Simulation summary

[optB86b-vdW] C4H5ClN2O4 (P21/c), at 1.5 GPa: theoretical smallest direct gap = 3.067 eV
[DFT (r2SCAN)] Cd3SnSe4 (I-42m): theoretical smallest direct gap = 1.768 eV
[hybrid DFT (HSE06)] CsKCu2C4 (P4/mmm), biaxial ε∥ = +0.5%, (001) plane: theoretical smallest direct gap = 3.117 eV
[DFT (PBEsol)] SrTa2P2O11 (Cm): theoretical smallest direct gap = 3.037 eV
[hybrid DFT (HSE06)] InAl3SbAs3 (P3m1): theoretical smallest direct gap = 1.180 eV
[hybrid DFT (HSE06)] LaScOS2 (P4/nmm): theoretical smallest direct gap = 0.844 eV
[DFT (PBEsol)] InGa4AlAs6 (Pmm2): theoretical smallest direct gap = 0.401 eV
[evGW@r2SCAN] W2CrSe4Te2 (P3m1): theoretical smallest direct gap = 0.751 eV
[GW (G₀W₀@HSE06)] C10H10I4N2Pt (C2/m): theoretical smallest direct gap = 2.480 eV
[mBJ] Ca2MgSO6 (Fm-3m): theoretical smallest direct gap = 4.575 eV
[DFT (r2SCAN)] KAlSnPbO6 (R3): theoretical smallest direct gap = 0.805 eV
[DD-RSH-CAM+SOC] C14H10In2Cl4O4 (P-1): theoretical smallest direct gap = 5.775 eV